First-principles data

compound  space group  case  theory  remark  result
HfZrO4  Pc  Ta on Hf's site next to interstitial H, net spin 0 μB at charge +2 and 1 μB at charge +1  HSE06  one charge is never the lowest (negative U); the pair isn't bound at some charges; the host also self-traps holes; such energies were too low in their lab check  vertical emission energy if radiative (hole capture at charge +1) 3.52 eV; vertical photoionization energy (hole release from charge +2) 5.32 eV
adsorbate-free Mo (110) facet  -  C atom (bonded to 3 H and Zn) of intact adsorbed ZnMe2, 0.89 nm⁻² coverage  r2SCAN ΔSCF on r2SCAN+rVV10 geometries  not checked against measurements; at best metastable, as a reacted form is lower  core-level C 1s binding-energy shift (relative to C bonded to 3 H and Zn in gaseous ZnMe2, after adding the adsorbate-free surface's work function) -1.68 eV; initial-state part of the C 1s shift (relative to C bonded to 3 H and Zn in gaseous ZnMe2, after adding the adsorbate-free surface's work function) 1.21 eV; final-state (screening) part of the C 1s shift (relative to C bonded to 3 H and Zn in gaseous ZnMe2, after adding the adsorbate-free surface's work function) -2.89 eV